r²SCAN with spin–orbit coupling predicts that YSi₃N₅ (space group P2₁2₁2₁, no. 19) has a r2SCAN+SOC band gap of 4.32 eV.
DFT-r2SCAN predicts that Pt6AgB3 (space group Cm) has a mean Bader charge on platinum atoms of -0.33 e, a mean Bader charge on silver atoms of 0.38 e and a mean Bader charge on boron atoms of 0.53 e.
r²SCAN+rVV10 shifted to the HSE06 gap predicts that C7H10Al3FNO12P3 (space group P-1) has a n at 589 nm along the indicatrix axis 51° from the crystallographic c axis of 1.52, a refractive index at 589 nm for light polarized at 45° to a of 1.63 and a n at 589 nm along the indicatrix axis 41° from the crystallographic c axis of 1.64.
DFT-r2SCAN predicts that Pt₅TlP (space group P4/mmm, no. 123) has an interband ε_2 at 0.5 eV of 12, an interband ε_2 at 0.75 eV of 24, an interband ε_2 at 1 eV of 54, an interband ε_2 at 1.25 eV of 41, an interband ε_2 at 1.5 eV of 35 and an interband ε_2 at 2 eV of 29.
DFT-r2SCAN predicts that CaSc₃Ni₈ (space group R3m, no. 160) has a real permittivity ε′ at 633 nm of -9.1 and an imaginary part of the dielectric function at 633 nm of 22.
DFT-r2SCAN gives CdBeSe2 (space group Pmc21) an electron effective mass along c of 0.17 m_0, a conduction-band effective mass along b of 0.19 m_0 and an electron effective mass along a of 0.20 m_0.
DFT-r2SCAN gives CoPd2Sn4 (space group R-3m) a N(E_F) with SOC of 0.42 per eV per atom.
DFT-r2SCAN predicts that Zr₂Cr₄Ga₃C₃ (space group C2/c, no. 15) has a formation energy per atom of -0.45 eV per atom.